In<sub>3</sub>P<sub>2</sub>Sb in Imm2, (010) facet, 12.9 Å thick film / DFT (PBEsol) / surface energy per unit area: 0.7 J/m2
Hg<sub>2</sub>MgTe<sub>3</sub> in I-4m2, (100) facet, 9.2 Å thick film / PBE+D3 (remark: doubtful: it includes the strain energy of another functional's geometry) / surface energy per unit area: 0.3 J/m2
α-cristobalite SiO<sub>2</sub> in P4<sub>1</sub>2<sub>1</sub>2, (001) facet, 7.1 Å thick film / SCAN (remark: doubtful: it includes the strain energy of another functional's geometry) / surface energy per unit area: 2.2 J/m2 [measured: SiO2 (phase not stated): mean surface energy 0.287 J/m² (surface free energy in vacuo)]
NaLaO2 in I41/amd, (110) surface, 10.2 Å film / PW91 (remark: doubtful: it includes the strain energy of another functional's geometry) / surface energy per unit area: 1.1 J/m2
SnMg<sub>2</sub>S<sub>3</sub> in P-3m1, (10-10) facet, 13.1 Å thick film / WC (remark: doubtful: it includes the strain energy of another functional's geometry) / surface energy per unit area: 0.9 J/m2
In2S3 in R-3c, (0001) surface, 5.9 Å film / DFT (PBE) (remark: doubtful: it includes the strain energy of another functional's geometry) / surface energy per unit area: 0.3 J/m2
GaAl2AsSb2 in P3m1, (11-20) surface, 4.3 Å film / DFT (PBE) / surface energy per unit area: 0.4 J/m2
L10 CuAu in P4/mmm, (110) facet, 12.1 Å thick film / MACE-MPA-0 (machine-learned potential) / surface energy per unit area: 1.0 J/m2
Ni<sub>2</sub>SbAs in P-6m2, (11-20) facet, 9.4 Å thick film / DFT (PBEsol) / surface energy per unit area: 1.1 J/m2
chalcopyrite GaAgS<sub>2</sub>, (110) facet, 10.0 Å thick film / revPBE (remark: doubtful: it includes the strain energy of another functional's geometry) / surface energy per unit area: 0.2 J/m2
ZnMgO<sub>2</sub> in P4/mmm, (110) facet, 8.4 Å thick film / DFT (PBEsol) / surface energy per unit area: 1.1 J/m2
orthorhombic ZnSb in Pbca, (001) facet, 8.1 Å thick film / r²SCAN+SOC (remark: doubtful: it includes the strain energy of another functional's geometry) / surface energy per unit area: 0.3 J/m2
rock-salt GeC, (001) facet, 4.3 Å thick film / DFT-LDA (remark: doubtful: it includes the strain energy of another functional's geometry) / surface energy per unit area: 1.1 J/m2
CrAgS<sub>2</sub> in R3m, (11-20) facet, 6.9 Å thick film / DFT-LDA (remark: doubtful: it includes the strain energy of another functional's geometry) / surface energy per unit area: 0.9 J/m2
HgCd2ZnO4 in P3m1, (11-20) surface, 3.5 Å film / DFT (PBEsol) / surface energy per unit area: 0.4 J/m2
NbCoO<sub>4</sub> in C2/m, (100) facet, 17.3 Å thick film / BLYP (remark: doubtful: it includes the strain energy of another functional's geometry) / surface energy per unit area: 1.1 J/m2
TlSe in I4/mcm, (101) facet, 5.2 Å thick film / DFT (PBE) (remark: doubtful: it includes the strain energy of another functional's geometry) / surface energy per unit area: 0.1 J/m2
Tl2VCS in P-6m2, (11-20) surface, 5.2 Å film / MACE-MPA-0 (machine-learned potential) / surface energy per unit area: 0.5 J/m2
GaAl<sub>3</sub>As<sub>3</sub>Bi in R3m, (11-20) facet, 4.1 Å thick film / r2SCAN meta-GGA / surface energy per unit area: 0.5 J/m2
Zr<sub>3</sub>Hf in P6<sub>3</sub>/mmc, (0001) facet, 10.2 Å thick film / revPBE (remark: doubtful: it includes the strain energy of another functional's geometry) / surface energy per unit area: 1.6 J/m2
Al, (001) facet, 12.1 Å thick film / MEAM (force field) / surface energy per unit area: 0.8 J/m2 [measured: Al (fcc, Fm-3m): mean surface energy 1.1 J/m²]
Al<sub>6</sub>As<sub>3</sub>SbP<sub>2</sub> in Cm, (010) facet, 12.1 Å thick film / DFT (PBEsol) / surface energy per unit area: 0.9 J/m2
TiHfN in Cmmm, (100) facet, 7.0 Å thick film / DFT (PBE) / surface energy per unit area: 2.2 J/m2
rock-salt VC in Fm-3m, (001) surface, 8.2 Å film / DFT (PBEsol) / surface energy per unit area: 1.5 J/m2 [measured: VC (Fm-3m): mean surface energy 1.35 J/m²]
cubic RbBH<sub>4</sub> in F-43m, (001) facet, 13.9 Å thick film / r2SCAN meta-GGA (remark: doubtful: it includes the strain energy of another functional's geometry) / surface energy per unit area: 0.1 J/m2
CuNi in P4/nmm, (001) facet, 21.1 Å thick film / DFT (PBE) (remark: doubtful: it includes the strain energy of another functional's geometry) / surface energy per unit area: 1.5 J/m2
Pt<sub>3</sub>V in Pm-3m, (111) facet, 11.3 Å thick film / MEAM (force field) / surface energy per unit area: 2.0 J/m2
Co2NiSi6 in I4/mmm, (100) surface, 7.5 Å film / DFT (PBEsol) / surface energy per unit area: 1.9 J/m2
PbSn2Se3 in P-3m1, (11-20) surface, 8.5 Å film / PET-MAD-S 1.6 (machine-learned potential) / surface energy per unit area: 0.2 J/m2
rock-salt ZrN, (001) facet, 20.5 Å thick film / optB88-vdW (remark: doubtful: it includes the strain energy of another functional's geometry) / surface energy per unit area: 1.7 J/m2
ZnCuSTe in R3m, (11-20) facet, 5.7 Å thick film / MACE-MPA-0 (machine-learned potential) / surface energy per unit area: 0.3 J/m2
Ca<sub>2</sub>NH in P-3m1, (10-10) facet, 12.0 Å thick film / DFT-LDA (remark: doubtful: it includes the strain energy of another functional's geometry) / surface energy per unit area: 1.0 J/m2